[r²SCAN] Sc2Cu2O2SeS (space group No. 99): E_form = -2.06 eV per atom
[HSE] BaC2O5 (space group No. 8): E_form = -1.94 eV per atom
[r²SCAN+rVV10] Ni2BiTe3 (space group No. 164): E_form = -0.20 eV per atom
[HSE] GaHg2CuS4 (space group No. 121): E_form = -0.47 eV per atom
[r²SCAN] CdRh4Y (space group No. 216): E_form = -0.46 eV per atom
[HSE06+D3] W2Ga16O24Se3S (space group No. 6): E_form = -1.81 eV per atom
[r²SCAN] Ti2Sc6O13 (space group No. 8): E_form = -3.71 eV per atom
[r²SCAN] Ga9Rh2Sc (space group No. 87): E_form = -0.38 eV per atom
[rev-vdW-DF2] SnTiS4 (space group No. 10): E_form = -0.84 eV per atom
[r²SCAN] DyFeB4 (space group Cmmm): E_form = -0.60 eV per atom
[r²SCAN] Mo2W2V (space group No. 12): E_form = -0.08 eV per atom
[r²SCAN] Li2MgTa2Nb2O8 (space group P2/m): E_form = -2.65 eV per atom